scalar-relativistic PBE0 predicts that a free pair of neutral barium and gold atoms (lowest electronic state found, head-on collision, vs. center-of-mass energy) (remark: not checked against measurements) has a distance of closest approach (at 1000 eV) of 0.780 Å and a distance of closest approach (at 3000 eV) of 0.574 Å. ωB97X-D3(BJ) predicts that gaseous ZrCp2Me2⁺ (doublet, cation of: bis(cyclopentadienyl)dimethylzirconium) has a Hirshfeld spin population on each cyclopentadienyl ligand of 0.02, a lowest Hirshfeld spin population on one methyl ligand of 0.00 and a highest Hirshfeld spin population on one methyl ligand of 0.82. r2SCAN + harmonic transition-state theory predicts that a Si dangling bond backed by two Si and one O near the SiO₂/Si₀.₇₅Ge₀.₂₅(001) interface, with the Si₀.₇₅Ge₀.₂₅ strained to Si (0.7 Å into the Si0.75Ge0.25 from interface 2, total charge 0, reaction: Si• + HF → Si-F + H) (remark: one path at one site in one model; the released atom ends up bonded, not free; only H's modes are counted, with one too many at the saddle; no tunnelling; not checked against measurements) has a kinetic isotope effect on the forward rate, hydrogen over deuterium (at 125 °C) of 3.2, a kinetic isotope effect on the forward rate, hydrogen over deuterium (at 400 °C) of 1.8, a kinetic isotope effect on the reverse rate, hydrogen over deuterium (at 125 °C) of 1.4 and a kinetic isotope effect on the reverse rate, hydrogen over deuterium (at 400 °C) of 1.2. one-shot HSE06 on r2SCAN+rVV10 orbitals and geometries predicts that a free-standing (111) film of 5 cation layers cut from polar orthorhombic (Pca21) Hf0.5Zr0.5O2 (polar axis c, Hf and Zr in alternate planes, with 2 × (F⁻ added on the positive face and O replaced by F on the negative face) per 45 Å² cell) (remark: not checked against measurements; it may have no barrier to the lower form; only metastable; the k-mesh can miss a band edge) has an ionisation energy (polarization's positive face) of 7.37 eV, an ionisation energy (polarization's negative face) of 7.25 eV, an electron affinity (polarization's positive face) of 2.03 eV, an electron affinity (polarization's negative face) of 1.90 eV and a theoretical band gap (counting any surface states) of 5.3 eV. r2SCAN+rVV10 gives a free-standing rock-salt (Fm-3m) GaN(110) slab with 10 cation layers (clean slab) (remark: not checked against measurements; only metastable; rough) an energy of a triplet state above the singlet of 1.5 eV. PBEsol predicts that Au migration by the vacancy mechanism in Ta (Im-3m) (path: the lowest for long-range travel, on Ta's site, paired with a vacancy of Ta) (remark: this method missed its lab check) has a migration barrier at a hydrostatic volume change of -1.5% of 1.326 eV, a migration barrier at a hydrostatic volume change of +1.5% of 1.254 eV, a migration barrier at -2% biaxial strain in the (110) plane in the most favourable orientation of 1.256 eV, a migration barrier at +2% biaxial strain in the (110) plane in the most favourable orientation of 1.152 eV, a migration barrier at -1% strain under uniaxial stress along [100] in the most favourable orientation of 1.302 eV and a migration barrier at +1% strain under uniaxial stress along [100] in the most favourable orientation of 1.294 eV. DLPNO-CCSD(T)/CBS//B3LYP-D4 plus ωB97M-V/SMD solvation with no outer waters gives the substitution step from [B(OH)₄]⁻ to [BF(OH)₃]⁻ in water (HF consumed, H₂O released) (remark: not checked against measurements, and ωB97M-V/SMD's mean absolute error on binding constants is 8.1 log units) a log10 of the equilibrium constant at 25 °C of 10.0. optB88-vdW//rev-vdW-DF2 predicts that the reaction (Cp)* → CHCHCHCHCH* on Si-terminated NbSi2(10-12) (remark: the same calculation in rev-vdW-DF2 missed its lab check) has an activation barrier from the adsorbed reactant of 1.32 eV. transition-state theory on ωB97M(2)//PBE0-D3(BJ) gives the gas-phase reaction AsH2(vinyl) → AsH + C2H4 (remark: not checked against measurements; the products need a change of spin) a log10 of the high-pressure rate constant in s⁻¹ (200 °C) of -7.6, a log10 of the high-pressure rate constant in s⁻¹ (300 °C) of -3.9 and a log10 of the high-pressure rate constant in s⁻¹ (400 °C) of -1.3. r2SCAN-D4/SMD//B3LYP-D4 gives the aqueous cleavage of the Si-H bond of SiH(SiH3)2-H (a cluster model of silicon) by water (3 further explicit waters, in pure water, associative path) (remark: this method missed its lab check; in ωB97M-V/SMD it lies below a neighboring minimum, so is no barrier from that side) a Gibbs energy of the first transition state relative to the separated reactants (Si-O forms and 2 H transfers, 25 °C) of 106.7 kJ/mol. r2SCAN ΔSCF on r2SCAN+rVV10 geometries predicts that a surface Rh atom (bonded to 9 Rh, and to C and Mo of the adsorbate; 0.2 Å above the adsorbate-free surface's top heavy atom; one of 4 alike) beside reacted Mo(CO)6 (split into C4MoO4 (on Rh) and 2 × CO (on Rh)) on bare Rh(111) surface (surface coverage 1.01 nm⁻²) (remark: its lab check passed, but had no case like this; other products may be lower) has a core-level Rh 3d5/2 binding energy (from the Fermi level, calibrated to one measured line) of 306.90 eV, a core-level Rh 3d5/2 binding-energy shift (relative to the substrate's own line) of -0.32 eV, an initial-state part of the Rh 3d5/2 shift (relative to the substrate's own line) of -0.44 eV and a final-state (screening) part of the Rh 3d5/2 shift (relative to the substrate's own line) of 0.12 eV. ωB97X-D3(BJ) predicts that gaseous Ir(Me-amd)(CO)⁻ (doublet, rearranged, anion of: carbonyl(N,N'-dimethylacetamidinato)iridium) has a shortest Ir-N distance of 2.095 Å and a shortest Ir-C distance of 1.798 Å. optB88-vdW//rev-vdW-DF2 gives atomic I adsorbed on Al/Rh-terminated RhAl(110) (remark: the same calculation in rev-vdW-DF2 missed its lab check) an adsorption energy (negative if bound) of -3.07 eV and a formation energy (against HI(g) and H2(g)) of -1.99 eV. TASK gives hafnium at an interstitial site near the junction of monoclinic-phase HfO₂(001) and amorphous SiO₂ (d = 1.1 Å from interface 2 into a-SiO₂, bonding: 5 O (q = +4), 6 O (q = -2)) (remark: one site in one model; includes a wider rearrangement of the stack; the defect moves or rebonds away from this site; not converged with the cell's size; the same calculation in HSE06 missed its lab check) an effective correlation energy U (charge +3) of -1.80 eV. RPBE//rev-vdW-DF2 predicts that the reaction Ru(chd)* + O* → Ru(cyclo[CH2CHCHCHCHCH])* + OH* on Ru(10-15) (chd: 1,3-cyclohexadiene) (remark: this method puts whole depositions too far uphill) has a reaction energy (each species adsorbed separately) of -0.08 eV. r2SCAN on HSE06 geometries gives the Mg_{Si} defect in α-quartz silicon dioxide (charge -1, spin 1/2, about C1 symmetry, nucleus: Si with 4 O at 1.56 to 1.64 Å, 3.65 Å from the atom with the most spin) (remark: HSE06, which gave the structure, may spread the hole too far) a net spin on the atom (in its Voronoi cell) of -0.001 electrons.